- bridged organosilica glass (SiCOH) with 25% CH2 and 75% O bridges (simulated as Si32C16O48H32), one triplet O2 molecule, passing through a ring of 8 Si, 2 C and 6 O at one cell's bottleneck, centered 1.67 Å from the nearest atom of the glass before gas insertion, closest approach O to H 2.32 Å: PBE0-D3(BJ) on r2SCAN+rVV10 geometries (remark: not checked against measurements; the glass is a bond-switching model; the search can miss sites where the gas takes an electron or reacts) gas permeation barrier, taken as the maximum insertion energy along the easiest path through the glass with respect to the free gas 0.51 eV, diffusion barrier (highest point on the lowest-barrier path through the glass, relative to the lowest-energy site) 0.73 eV
- porous OSG (SiCOH) with CH3/Si = 2/3 (Si27C18O45H54 cell), one HCl molecule, bottleneck of one cell, d(center–nearest atom) = 2.37 Å in the unperturbed host, guest–host d_min = 2.27 Å for H···H: PBE0-D3(BJ) on r2SCAN+rVV10 geometries (remark: not checked against measurements; the glass is a bond-switching model; a lower path may be missing) gas permeation barrier, taken as the maximum insertion energy along the easiest path through the glass with respect to the free gas -0.26 eV, diffusion barrier (highest point on the lowest-barrier path through the glass, relative to the lowest-energy site) 0.18 eV
- amorphous Nb2O5, one He atom: rev-vdW-DF2 on r2SCAN+rVV10 geometries (remark: not checked against measurements; a learned potential made the glass) median of ETS − E_gas for permeation over 5 cells (TS: highest point of the easiest path through the glass, gas: free-gas reference state) 0.59 eV, migration barrier from the lowest-energy site to the highest saddle point on the most favorable path through the glass, median across 5 simulation cells 0.61 eV
- amorphous SiO2 (densified), one CO molecule: rev-vdW-DF2 on r2SCAN+rVV10 geometries (remark: not checked against measurements; the glass is a bond-switching model) median of ETS − E_gas for permeation over 5 cells (TS: highest point of the easiest path through the glass, gas: free-gas reference state) 1.98 eV, migration barrier from the lowest-energy site to the highest saddle point on the most favorable path through the glass, median across 5 simulation cells 2.00 eV
- SiO2 (amorphous, Si:OH = 6:1, model formula Si36O75H6), one H2O molecule, passing through a ring of 7 Si and 7 O at one periodic cell's bottleneck, centred 2.25 Å from the nearest atom of the undisturbed structure, closest contact 1.62 Å between H of the gas and O of the glass: PBE0-D3(BJ) on r2SCAN+rVV10 geometries (remark: not checked against measurements; the glass is a bond-switching model; a lower path may be missing) gas permeation barrier, taken as the maximum insertion energy along the easiest path through the glass with respect to the free gas 0.42 eV, diffusion barrier (highest point on the lowest-barrier path through the glass, relative to the lowest-energy site) 1.18 eV
- hydrogenated amorphous silicon-carbon alloy (a-SiC:H) with 42 at.% H (model composition Si40C44H60), one HCl molecule, bottleneck of one cell, d(center–nearest atom) = 1.48 Å in the unperturbed host, guest–host d_min = 0.96 Å for H···H: rev-vdW-DF2 on r2SCAN+rVV10 geometries (remark: not checked against measurements; the glass is a bond-switching model; for the intact gas, which may also react with the glass; the gas reacts beyond the saddle) gas permeation barrier, taken as the maximum insertion energy along the easiest path through the glass with respect to the free gas 2.45 eV, diffusion barrier (highest point on the lowest-barrier path through the glass, relative to the lowest-energy site) 2.11 eV
- hydrogenated amorphous silicon carbonitride (SiCN:H) with 21% H (modelled as Si46N32C26H28), one Kr atom, at one cell's bottleneck, in a ring of 9 Si, 4 C and 5 N atoms, centred 1.28 Å from the nearest atom of the undisturbed glass, closest contact Kr to H 2.17 Å: rev-vdW-DF2 on r2SCAN+rVV10 geometries (remark: not checked against measurements; the glass is a bond-switching model) gas permeation barrier, taken as the maximum insertion energy along the easiest path through the glass with respect to the free gas 3.56 eV, diffusion barrier (highest point on the lowest-barrier path through the glass, relative to the lowest-energy site) 3.13 eV
- amorphous Si-O-C network in which 9% of the atoms are C and none are H (model stoichiometry Si42C10O64), one Xe atom, passing through a ring of 10 Si, 1 C and 9 O at one periodic cell's bottleneck, centred 2 Å from the nearest atom of the undisturbed structure, closest contact 2.75 Å between Xe of the gas and O of the glass: rev-vdW-DF2 on r2SCAN+rVV10 geometries (remark: not checked against measurements; the glass is a bond-switching model) gas permeation barrier, taken as the maximum insertion energy along the easiest path through the glass with respect to the free gas 2.15 eV, diffusion barrier (highest point on the lowest-barrier path through the glass, relative to the lowest-energy site) 2.55 eV
- non-crystalline TiO2, one Ne atom, passing through a ring of 5 Ti and 5 O at one periodic cell's bottleneck, centred 1.79 Å from the nearest atom of the undisturbed structure, closest contact 2.18 Å between Ne of the gas and O of the glass: r2SCAN on r2SCAN+rVV10 geometries (remark: not checked against measurements; a learned potential made the glass) gas permeation barrier, taken as the maximum insertion energy along the easiest path through the glass with respect to the free gas 2.07 eV, diffusion barrier (highest point on the lowest-barrier path through the glass, relative to the lowest-energy site) 1.71 eV
- Si40O40N18C10H14 model of amorphous SiOCN with 11 at.% hydrogen, one HF molecule, at one supercell's bottleneck, with a closest H–N contact of 2.16 Å and its centre 2.16 Å from the nearest atom of the empty host: r2SCAN+rVV10 (remark: not checked against measurements; the glass is a bond-switching model; for the intact gas, which may also react with the glass; the gas only turns or shifts at the saddle) gas permeation barrier, taken as the maximum insertion energy along the easiest path through the glass with respect to the free gas -0.03 eV, diffusion barrier (highest point on the lowest-barrier path through the glass, relative to the lowest-energy site) 0.75 eV, ZPE correction to the permeation barrier 0.04 eV
- organosilicate glass (SiCOH) with one methyl group to each Si (modelled as Si22C22O33H66), one HCl molecule: PBE0-D3(BJ) on r2SCAN+rVV10 geometries (remark: not checked against measurements; the glass is a bond-switching model; in some cells a lower path may be missing, or the top is approximate, as no saddle converged, or one of the path's saddles is unconfirmed, so the barrier may be too low) median of ETS − E_gas for permeation over 5 cells (TS: highest point of the easiest path through the glass, gas: free-gas reference state) 0.06 eV, migration barrier from the lowest-energy site to the highest saddle point on the most favorable path through the glass, median across 5 simulation cells 0.51 eV
- 7 at.% F-doped silica glass (SiOF) modeled as Si36F8O68, one HF molecule, passing through a ring of 6 Si and 6 O at one periodic cell's bottleneck, centred 2.26 Å from the nearest atom of the undisturbed structure, closest contact 1.56 Å between H of the gas and O of the glass: rev-vdW-DF2 on r2SCAN+rVV10 geometries (remark: not checked against measurements; the glass is a bond-switching model) gas permeation barrier, taken as the maximum insertion energy along the easiest path through the glass with respect to the free gas 0.19 eV, diffusion barrier (highest point on the lowest-barrier path through the glass, relative to the lowest-energy site) 0.63 eV
- non-crystalline Al3O3N, one He atom, passing through a ring of 5 Al, 1 N and 4 O at one periodic cell's bottleneck, centred 1.67 Å from the nearest atom of the undisturbed structure, closest contact 1.93 Å between He of the gas and O of the glass: r2SCAN+rVV10 (remark: not checked against measurements; a learned potential made the glass) gas permeation barrier, taken as the maximum insertion energy along the easiest path through the glass with respect to the free gas 1.93 eV, diffusion barrier (highest point on the lowest-barrier path through the glass, relative to the lowest-energy site) 1.59 eV, ZPE correction to the permeation barrier 0.09 eV
- a-SiOₓ (x = 1.75, Si40O70 model), one H2O molecule, passing through a ring of 11 Si and 9 O at one periodic cell's bottleneck, centred 2.03 Å from the nearest atom of the undisturbed structure, closest contact 1.68 Å between H of the gas and O of the glass: r2SCAN+rVV10 (remark: not checked against measurements; the glass is a bond-switching model) gas permeation barrier, taken as the maximum insertion energy along the easiest path through the glass with respect to the free gas 0.27 eV, diffusion barrier (highest point on the lowest-barrier path through the glass, relative to the lowest-energy site) 0.79 eV, ZPE correction to the permeation barrier 0.10 eV
- borophosphosilicate glass with three B and two P to 14 Si (modelled as Si28B6P4O75), one CO2 molecule, at one cell's bottleneck, in a ring of 5 Si, 3 B, 1 P and 9 O atoms, centred 1.69 Å from the nearest atom of the undisturbed glass, closest contact C to O 2.37 Å: rev-vdW-DF2 on r2SCAN+rVV10 geometries (remark: not checked against measurements; the glass is a bond-switching model) gas permeation barrier, taken as the maximum insertion energy along the easiest path through the glass with respect to the free gas 1.48 eV, diffusion barrier (highest point on the lowest-barrier path through the glass, relative to the lowest-energy site) 1.86 eV
- amorphous Si4O5N2, one CH4 molecule, at one cell's bottleneck, in a ring of 9 Si, 2 N and 7 O atoms, centred 1.94 Å from the nearest atom of the undisturbed glass, closest contact H to N 2.05 Å: r2SCAN+rVV10 (remark: not checked against measurements; a learned potential made the glass) gas permeation barrier, taken as the maximum insertion energy along the easiest path through the glass with respect to the free gas 2.86 eV, diffusion barrier (highest point on the lowest-barrier path through the glass, relative to the lowest-energy site) 2.77 eV, ZPE correction to the permeation barrier 0.19 eV
- non-crystalline HfAl2O5, one He atom, passing through a ring of 2 Al, 2 Hf and 4 O at one periodic cell's bottleneck, centred 1.59 Å from the nearest atom of the undisturbed structure, closest contact 1.99 Å between He of the gas and O of the glass: r2SCAN on r2SCAN+rVV10 geometries (remark: not checked against measurements; a learned potential made the glass) gas permeation barrier, taken as the maximum insertion energy along the easiest path through the glass with respect to the free gas 1.74 eV, diffusion barrier (highest point on the lowest-barrier path through the glass, relative to the lowest-energy site) 1.41 eV
- non-crystalline Si2N2O, one Kr atom: PBE0-D3(BJ) on r2SCAN+rVV10 geometries (remark: not checked against measurements; a learned potential made the glass) median of ETS − E_gas for permeation over 5 cells (TS: highest point of the easiest path through the glass, gas: free-gas reference state) 6.20 eV
- amorphous phosphosilicate with a 1:8 phosphorus-to-silicon atom ratio (represented by Si32P4O74), one H2 molecule, passing through a ring of 9 Si, 1 P and 10 O at one periodic cell's bottleneck, centred 2.29 Å from the nearest atom of the undisturbed structure, closest contact 2.24 Å between H of the gas and O of the glass: r2SCAN on r2SCAN+rVV10 geometries (remark: not checked against measurements; the glass is a bond-switching model) gas permeation barrier, taken as the maximum insertion energy along the easiest path through the glass with respect to the free gas 0.35 eV, diffusion barrier (highest point on the lowest-barrier path through the glass, relative to the lowest-energy site) 0.40 eV
- non-crystalline AlN, one Kr atom, at one supercell's bottleneck, with a closest Kr–Al contact of 2.46 Å and its centre 0.98 Å from the nearest atom of the empty host: rev-vdW-DF2 on r2SCAN+rVV10 geometries (remark: not checked against measurements; a learned potential made the glass; bonds of the glass change; a lower path may be missing) gas permeation barrier, taken as the maximum insertion energy along the easiest path through the glass with respect to the free gas 9.21 eV, diffusion barrier (highest point on the lowest-barrier path through the glass, relative to the lowest-energy site) 5.24 eV
- hydrogenated amorphous SiCN with 39 atomic percent hydrogen (simulated as Si36N22C28H54), one HF molecule, bottleneck of one cell, d(center–nearest atom) = 2.38 Å in the unperturbed host, guest–host d_min = 1.96 Å for H···H: r2SCAN on r2SCAN+rVV10 geometries (remark: not checked against measurements; the glass is a bond-switching model; for the intact gas, which may also react with the glass; the barrier is only a lower bound for its path; the top is approximate, as no saddle converged) gas permeation barrier, taken as the maximum insertion energy along the easiest path through the glass with respect to the free gas -0.16 eV, diffusion barrier (highest point on the lowest-barrier path through the glass, relative to the lowest-energy site) 0.51 eV
- Si28B24N54C8H10 model of amorphous SiBCN with 8 at.% hydrogen, one Kr atom, at one cell's bottleneck, in a ring of 5 Si, 2 B, 2 C and 5 N atoms, centred 1.85 Å from the nearest atom of the undisturbed glass, closest contact Kr to B 2.52 Å: r2SCAN on r2SCAN+rVV10 geometries (remark: not checked against measurements; the glass is a bond-switching model) gas permeation barrier, taken as the maximum insertion energy along the easiest path through the glass with respect to the free gas 2.34 eV, diffusion barrier (highest point on the lowest-barrier path through the glass, relative to the lowest-energy site) 2.50 eV
- non-crystalline HfSiO4, one He atom, passing through a ring of 3 Hf, 4 Si and 7 O at one periodic cell's bottleneck, centred 1.92 Å from the nearest atom of the undisturbed structure, closest contact 2.16 Å between He of the gas and O of the glass: PBE0-D3(BJ) on r2SCAN+rVV10 geometries (remark: not checked against measurements; a learned potential made the glass) gas permeation barrier, taken as the maximum insertion energy along the easiest path through the glass with respect to the free gas 0.71 eV, diffusion barrier (highest point on the lowest-barrier path through the glass, relative to the lowest-energy site) 0.77 eV